Simulation summary

Formula & System & Theory & Remark & Binding energy to the surface (negative if bound) [eV] \\
\hline
trimethyl(pyrrolidino)silane adsorbed on dried amorphous SiO2, with strained, exposed Si and 1.4 free OH per nm² & coverage 0.69 per nm², intact & rev-vdW-DF2//r²SCAN+rVV10 & the same calculation in r2SCAN+rVV10 missed its lab check; one small patch, and a learned potential made the glass; the surface is metastable, as it has a lower form & -1.75 \\